Calculations on 3-atom Sn cluster supported on α-cristobalite SiO$_2$(101) with a single-silanol density of 4.9 nm⁻² (most stable structure located, not reacted with the substrate) with DFT-PBEsol (remark: the same calculation in r2SCAN+rVV10 missed its lab check; may include a change of the surface itself; the program warned about an electronic state) yield an E$_b$/n relative to isolated gas-phase atoms (positive = bound) of 2.14 eV.
With rev-vdW-DF2, we obtain for an ordered monolayer of the thiol C6H5F9S (R-SH → RS* + ½ H2, R = 1H,1H,2H,2H-perfluorohexyl) on pristine Mo(110) (areal density 2.38 nm⁻², 1-molecule supercell) (remark: not checked against measurements) a reaction energy per molecule relative to the uncoated surface and gas-phase molecules (negative = favorable) of -2.90 eV, a ΔE$_{rxn}$ per unit area (vs uncoated surface + gas, negative if exothermic) of -6.9 eV/nm² and a φ (uncoated substrate) of 4.83 eV.